DFT results

| Formula | Space group | System | Method | Result |
|---|---|---|---|---|
| Ca1 Cd1 Te3 Zn1 | P3m1 | - | GLLB-SC | hole conductivity effective mass (directional harmonic mean) 0.482 m_0 |
| Ag2 Ni1 Sn1 | F-43m | -0.5% [001] uniaxial strain | PBEsol | volumetric mass density 10.17 g/cm^3; mean nearest-neighbor separation 2.752 Å; minimum distance from Sn to its nearest neighbors 2.752 Å; first-shell Sn bond distance (max.) 2.752 Å; average transverse strain 0.234 % |